DFT results

K1 O6 W2(0 1 0) in Cmmm by r2SCAN meta-GGA -> work function Φ 1.50 eV